{"formula": "Bi2Sr2O2S3", "sg": "C2/m", "xc": "DFT (r2SCAN)", "RMS atomic displacement (Sr, a axis, 298 K) [Å]": 0.097, "rms vibrational amplitude of Sr in the b direction at 298 K [Å]": 0.097, "root mean square atomic displacement (Sr, ∥ c, 298 K) [Å]": 0.113, "RMS atomic displacement (Bi, a axis, 298 K) [Å]": 0.105, "rms vibrational amplitude of Bi in the b direction at 298 K [Å]": 0.097, "root mean square atomic displacement (Bi, ∥ c, 298 K) [Å]": 0.095}
{"formula": "orthorhombic SiSe2", "xc": "r2SCAN+rVV10", "RMS atomic displacement (Si, a axis, 298 K) [Å]": 0.155, "rms vibrational amplitude of Si in the b direction at 298 K [Å]": 0.158, "root mean square atomic displacement (Si, ∥ c, 298 K) [Å]": 0.120, "RMS atomic displacement (Se, a axis, 298 K) [Å]": 0.170, "rms vibrational amplitude of Se in the b direction at 298 K [Å]": 0.177, "root mean square atomic displacement (Se, ∥ c, 298 K) [Å]": 0.141}
{"formula": "MnBa2O3", "sg": "C2/c", "xc": "r2SCAN+U", "RMS atomic displacement (Ba, a axis, 298 K) [Å]": 0.102, "rms vibrational amplitude of Ba in the b direction at 298 K [Å]": 0.086, "root mean square atomic displacement (Ba, ∥ c, 298 K) [Å]": 0.088, "RMS atomic displacement (Mn, a axis, 298 K) [Å]": 0.092, "rms vibrational amplitude of Mn in the b direction at 298 K [Å]": 0.079, "root mean square atomic displacement (Mn, ∥ c, 298 K) [Å]": 0.083}
{"formula": "La3CdAlS7", "sg": "P63", "xc": "DFT (r2SCAN)", "root mean square atomic displacement (La, ∥ c, 298 K) [Å]": 0.103, "square root of the mean-square displacement (MSD) of La along an axis normal to c at 298 K [Å]": 0.091, "root mean square atomic displacement (Cd, ∥ c, 298 K) [Å]": 0.096, "square root of the mean-square displacement (MSD) of Cd along an axis normal to c at 298 K [Å]": 0.106, "root mean square atomic displacement (Al, ∥ c, 298 K) [Å]": 0.082, "square root of the mean-square displacement (MSD) of Al along an axis normal to c at 298 K [Å]": 0.097}
{"formula": "GaAgSeS", "sg": "I212121", "xc": "DFT (r2SCAN)", "RMS atomic displacement (Ag, a axis, 298 K) [Å]": 0.205, "rms vibrational amplitude of Ag in the b direction at 298 K [Å]": 0.158, "root mean square atomic displacement (Ag, ∥ c, 298 K) [Å]": 0.184, "RMS atomic displacement (Ga, a axis, 298 K) [Å]": 0.112, "rms vibrational amplitude of Ga in the b direction at 298 K [Å]": 0.111, "root mean square atomic displacement (Ga, ∥ c, 298 K) [Å]": 0.111}
{"formula": "SrK2P4O12", "sg": "I-4", "xc": "DFT (r2SCAN)", "root mean square atomic displacement (K, ∥ c, 298 K) [Å]": 0.132, "square root of the mean-square displacement (MSD) of K along an axis normal to c at 298 K [Å]": 0.162, "root mean square atomic displacement (Sr, ∥ c, 298 K) [Å]": 0.094, "square root of the mean-square displacement (MSD) of Sr along an axis normal to c at 298 K [Å]": 0.090, "root mean square atomic displacement (P, ∥ c, 298 K) [Å]": 0.092, "square root of the mean-square displacement (MSD) of P along an axis normal to c at 298 K [Å]": 0.090}
{"formula": "Y2NiTiO6", "sg": "P21/c", "xc": "r2SCAN+U", "RMS atomic displacement (Ti, a axis, 298 K) [Å]": 0.062, "rms vibrational amplitude of Ti in the b direction at 298 K [Å]": 0.063, "root mean square atomic displacement (Ti, ∥ c, 298 K) [Å]": 0.062, "RMS atomic displacement (O, a axis, 298 K) [Å]": 0.075, "rms vibrational amplitude of O in the b direction at 298 K [Å]": 0.073, "root mean square atomic displacement (O, ∥ c, 298 K) [Å]": 0.076}
{"formula": "RuCa2O4", "sg": "P21/c", "xc": "DFT (r2SCAN)", "RMS atomic displacement (O, a axis, 298 K) [Å]": 0.092, "rms vibrational amplitude of O in the b direction at 298 K [Å]": 0.092, "root mean square atomic displacement (O, ∥ c, 298 K) [Å]": 0.099}
{"formula": "Hf(CN2)2", "sg": "Pbcn", "xc": "DFT (r2SCAN)", "RMS atomic displacement (Hf, a axis, 298 K) [Å]": 0.068, "rms vibrational amplitude of Hf in the b direction at 298 K [Å]": 0.088, "root mean square atomic displacement (Hf, ∥ c, 298 K) [Å]": 0.086, "RMS atomic displacement (C, a axis, 298 K) [Å]": 0.095, "rms vibrational amplitude of C in the b direction at 298 K [Å]": 0.114, "root mean square atomic displacement (C, ∥ c, 298 K) [Å]": 0.109}
{"formula": "BaGeO3", "sg": "P212121", "xc": "DFT (r2SCAN)", "RMS atomic displacement (O, a axis, 298 K) [Å]": 0.108, "rms vibrational amplitude of O in the b direction at 298 K [Å]": 0.119, "root mean square atomic displacement (O, ∥ c, 298 K) [Å]": 0.125}
{"formula": "PdMg2F8", "sg": "C2/m", "xc": "DFT (r2SCAN)", "RMS atomic displacement (F, a axis, 298 K) [Å]": 0.108, "rms vibrational amplitude of F in the b direction at 298 K [Å]": 0.108, "root mean square atomic displacement (F, ∥ c, 298 K) [Å]": 0.106}
{"formula": "Ca(HSeO3)2·H2O", "sg": "P-1", "xc": "DFT (r2SCAN)", "RMS atomic displacement (Se, a axis, 298 K) [Å]": 0.112, "rms vibrational amplitude of Se in the b direction at 298 K [Å]": 0.100, "root mean square atomic displacement (Se, ∥ c, 298 K) [Å]": 0.102, "RMS atomic displacement (O, a axis, 298 K) [Å]": 0.138, "rms vibrational amplitude of O in the b direction at 298 K [Å]": 0.129, "root mean square atomic displacement (O, ∥ c, 298 K) [Å]": 0.128}
{"formula": "AgPtTeO6", "sg": "C2/c", "xc": "DFT (r2SCAN)", "RMS atomic displacement (Te, a axis, 298 K) [Å]": 0.059, "rms vibrational amplitude of Te in the b direction at 298 K [Å]": 0.058, "root mean square atomic displacement (Te, ∥ c, 298 K) [Å]": 0.078, "RMS atomic displacement (O, a axis, 298 K) [Å]": 0.083, "rms vibrational amplitude of O in the b direction at 298 K [Å]": 0.082, "root mean square atomic displacement (O, ∥ c, 298 K) [Å]": 0.096}
{"formula": "CoTe6O13", "sg": "P-1", "xc": "r2SCAN+U", "RMS atomic displacement (O, a axis, 298 K) [Å]": 0.106, "rms vibrational amplitude of O in the b direction at 298 K [Å]": 0.106, "root mean square atomic displacement (O, ∥ c, 298 K) [Å]": 0.107}
{"formula": "Bi3Se4Br", "sg": "C2/m", "xc": "r2SCAN+rVV10", "RMS atomic displacement (Br, a axis, 298 K) [Å]": 0.152, "rms vibrational amplitude of Br in the b direction at 298 K [Å]": 0.147, "root mean square atomic displacement (Br, ∥ c, 298 K) [Å]": 0.137}
{"formula": "Rh2Ni2TiHf2As4", "sg": "Pm", "xc": "DFT (r2SCAN)", "RMS atomic displacement (Ni, a axis, 298 K) [Å]": 0.084, "rms vibrational amplitude of Ni in the b direction at 298 K [Å]": 0.075, "root mean square atomic displacement (Ni, ∥ c, 298 K) [Å]": 0.075, "RMS atomic displacement (Rh, a axis, 298 K) [Å]": 0.075, "rms vibrational amplitude of Rh in the b direction at 298 K [Å]": 0.076, "root mean square atomic displacement (Rh, ∥ c, 298 K) [Å]": 0.076}
{"formula": "BaGeSe3", "sg": "Cmce", "xc": "r2SCAN+rVV10", "RMS atomic displacement (Se, a axis, 298 K) [Å]": 0.118, "rms vibrational amplitude of Se in the b direction at 298 K [Å]": 0.128, "root mean square atomic displacement (Se, ∥ c, 298 K) [Å]": 0.129}
{"formula": "GeSiTe3", "sg": "P-31m", "xc": "r2SCAN+rVV10", "root mean square atomic displacement (Ge, ∥ c, 298 K) [Å]": 0.164, "square root of the mean-square displacement (MSD) of Ge along an axis normal to c at 298 K [Å]": 0.118, "root mean square atomic displacement (Si, ∥ c, 298 K) [Å]": 0.133, "square root of the mean-square displacement (MSD) of Si along an axis normal to c at 298 K [Å]": 0.105, "root mean square atomic displacement (Te, ∥ c, 298 K) [Å]": 0.133, "square root of the mean-square displacement (MSD) of Te along an axis normal to c at 298 K [Å]": 0.113}
{"formula": "ZnCu2Sr2O2S2", "sg": "I4/mmm", "xc": "DFT (r2SCAN)", "root mean square atomic displacement (O, ∥ c, 298 K) [Å]": 0.112, "square root of the mean-square displacement (MSD) of O along an axis normal to c at 298 K [Å]": 0.079, "root mean square atomic displacement (S, ∥ c, 298 K) [Å]": 0.102, "square root of the mean-square displacement (MSD) of S along an axis normal to c at 298 K [Å]": 0.092}
{"formula": "Ga3Sr3SbSi2O14", "sg": "P321", "xc": "DFT (r2SCAN)", "root mean square atomic displacement (Sr, ∥ c, 298 K) [Å]": 0.084, "square root of the mean-square displacement (MSD) of Sr along an axis normal to c at 298 K [Å]": 0.087, "root mean square atomic displacement (Ga, ∥ c, 298 K) [Å]": 0.068, "square root of the mean-square displacement (MSD) of Ga along an axis normal to c at 298 K [Å]": 0.075, "root mean square atomic displacement (Sb, ∥ c, 298 K) [Å]": 0.058, "square root of the mean-square displacement (MSD) of Sb along an axis normal to c at 298 K [Å]": 0.068}
{"formula": "Tb2Ni2Al", "sg": "Immm", "xc": "DFT (r2SCAN)", "RMS atomic displacement (Al, a axis, 298 K) [Å]": 0.081, "rms vibrational amplitude of Al in the b direction at 298 K [Å]": 0.082, "root mean square atomic displacement (Al, ∥ c, 298 K) [Å]": 0.095}
{"formula": "Ru7Sr2O18", "sg": "P-1", "xc": "DFT (r2SCAN)", "RMS atomic displacement (O, a axis, 298 K) [Å]": 0.078, "rms vibrational amplitude of O in the b direction at 298 K [Å]": 0.077, "root mean square atomic displacement (O, ∥ c, 298 K) [Å]": 0.077}
{"formula": "MgCaGeO4 olivine", "xc": "DFT (r2SCAN)", "RMS atomic displacement (Ca, a axis, 298 K) [Å]": 0.073, "rms vibrational amplitude of Ca in the b direction at 298 K [Å]": 0.077, "root mean square atomic displacement (Ca, ∥ c, 298 K) [Å]": 0.081, "RMS atomic displacement (Mg, a axis, 298 K) [Å]": 0.085, "rms vibrational amplitude of Mg in the b direction at 298 K [Å]": 0.077, "root mean square atomic displacement (Mg, ∥ c, 298 K) [Å]": 0.075}
{"formula": "Sr5BaTe6", "sg": "C2/m", "xc": "r2SCAN+rVV10", "RMS atomic displacement (Ba, a axis, 298 K) [Å]": 0.108, "rms vibrational amplitude of Ba in the b direction at 298 K [Å]": 0.109, "root mean square atomic displacement (Ba, ∥ c, 298 K) [Å]": 0.108, "RMS atomic displacement (Sr, a axis, 298 K) [Å]": 0.112, "rms vibrational amplitude of Sr in the b direction at 298 K [Å]": 0.112, "root mean square atomic displacement (Sr, ∥ c, 298 K) [Å]": 0.112}